crystal & space group & case & method & cleavage energy [J/m²] \\
\hline
BiSbTe3 & R3m & sheet, 2 layers & PBE+D3(BJ) & 0.47 \\
WSeTe & P63mc & atomically thin sheet, 2 layers & rVV10 & 0.52 \\
SnSSe & P63mc & sheet, 4 layers & rev-vdW-DF2 & 0.31 \\
3R-NbS2 & R3m & sheet, 2 layers & r2SCAN+D3(BJ) & 0.46 \\
Sn5S3Se7 & Cm & sheet, 1 layer & PET-OMAD-S+D3(BJ) (machine-learned potential) & 0.55 \\
Bi3SbTe6 & Pm & atomically thin sheet, 2 layers & PET-OMat-S+D3(BJ) (machine-learned potential) & 0.41 \\
titanium tin platinum selenide TiSnPtSe6 & Cm & atomically thin sheet, 2 layers & PBE+D3(BJ) & 0.53 \\
hafnium zirconium selenide Hf2ZrSe6 & P-31m & atomically thin sheet, 1 layer & PBE+D3(BJ) & 0.43 \\
MoSTe & Cm & atomically thin sheet, 2 layers & MACE-MPA-0+D3(BJ) (machine-learned potential) & 0.53 \\
3R-TaS2 & - & atomically thin sheet, 4 layers & PBE+D3(BJ) & 0.58 \\
O1-NiO2 & P-3m1 & atomically thin sheet, 3 layers & DFT (LDA) & 0.40 \\
ScGeSbTe4 & R3m & sheet, 1 layer & DFT (LDA) & 0.25 \\
niobium selenide NbSe2 & P63/mmc & atomically thin sheet, 3 layers & PBE+D3(BJ) & 0.68 \\
ordered Hf0.4Zr0.6S2 & C2/m & atomically thin sheet, 2 layers & PBE+D3(BJ) & 0.43 \\
Sn3S4Se2 & Cm & sheet, 2 layers & PET-OMat-S+D3(BJ) (machine-learned potential) & 0.35 \\
ordered Mo0.5W0.5S2 & C2/m & atomically thin sheet, 1 layer & PBE+D3(BJ) & 0.54 \\